{"formula": "Ga3MgCa4", "sg": "P4/mmm, #123", "xc": "r²SCAN", "Ca 3d partial density of states at the Fermi level per eV per Ca atom": 0.40, "Ga 4s partial density of states at the Fermi level per eV per Ga atom": 0.039, "Ga 4p partial density of states at the Fermi level per eV per Ga atom": 0.62}
{"formula": "Ag2Te2O7", "sg": "Imma", "xc": "r²SCAN", "interband part of Im ε(ω) at a photon energy of 0.5 eV": 6.7, "interband part of Im ε(ω) at a photon energy of 0.75 eV": 4.3, "interband part of Im ε(ω) at a photon energy of 1 eV": 3.3, "interband part of Im ε(ω) at a photon energy of 1.25 eV": 2.6, "interband part of Im ε(ω) at a photon energy of 1.5 eV": 1.9, "interband part of Im ε(ω) at a photon energy of 2 eV": 1.4}
{"formula": "AuCu2Ti", "sg": "F-43m, #216", "xc": "r²SCAN", "formation energy from the elements [eV/atom]": -0.16}
{"formula": "W2V11", "sg": "R-3m, #166", "xc": "r²SCAN", "formation energy from the elements [eV/atom]": 0.02}
{"formula": "SnPtS", "sg": "Pca21, #29", "experiment": "SnPtS (orthorhombic): density 10.06 g/cm³ (X-ray density)", "xc": "r²SCAN", "modulus of rigidity (G) [GPa]": 67.6, "Young's modulus E [GPa]": 172, "Poisson's ratio ν": 0.27, "crystallographic density D_x [g cm⁻³]": 9.82, "inverse volume compressibility [GPa]": 126, "universal anisotropy factor A_U": 0.21}
{"formula": "RuK3Br6", "sg": "P21/c, #14", "xc": "r2SCAN+rVV10", "minimum Ru–Br interatomic distance [Å]": 2.52, "minimum K–Br interatomic distance [Å]": 3.13}
{"formula": "Hf2N", "sg": "P42/mnm, #136", "xc": "r²SCAN", "minimum Hf–N interatomic distance [Å]": 2.22}
{"formula": "ThMgK2Te4", "sg": "P2/m, #10", "xc": "r2SCAN+rVV10", "a-axis hole mass m_h,a [m0]": 0.39, "hole eff. mass (b direction) [m0]": 2.3, "effective hole mass along the ab-plane normal [m0]": 3.5}